Simulation summary

According to PBE0-D3(BJ)//ωB97X-D3(BJ), the gas-phase dissociative electron attachment e⁻ + MgCp(vinyl) → MgCp⁻ + C2H3 (remark: not checked against measurements) has a thermochemical threshold energy at 0 K of 2.02 eV.

At the r²SCAN-D4//ωB97X-D3(BJ) level, the gas-phase dissociative electron attachment e⁻ + CrO2(NEtMe)2 → CrO2(NEtMe) + NEtMe⁻ (remark: not checked against measurements; the double hybrid and the other functionals disagree) shows a thermochemical threshold energy at 0 K of 2.04 eV.